{"compound": "FeSm2N3", "space_group": "Immm, No. 71", "method": "r²SCAN", "volume [Å³/atom]": 13.5}
{"compound": "BiPd6Nb", "space_group": "P4/mmm, No. 123", "method": "r²SCAN", "nearest neighbours (Nb–Pd) [Å]": 2.74, "nearest neighbours (Pd–Pd) [Å]": 2.74, "nearest neighbours (Pd–Bi) [Å]": 2.83}